Simulation summary

r2SCAN+rVV10 gives Hf(NEtMe)4 adsorbed on α-cristobalite SiO2(101) with 4.9 F per nm² (coverage 0.61 per nm², intact) a shortest bond length between an Hf atom of the adsorbate and an F atom of the surface of 2.26 Å, a shortest bond length between an N atom of the adsorbate and an Si atom of the surface of 1.86 Å, a maximum change in Hf–N bond length upon adsorption of 0.256 Å, a maximum change in C–N bond length upon adsorption of 0.040 Å and a maximum change in C–H bond length upon adsorption of -0.015 Å.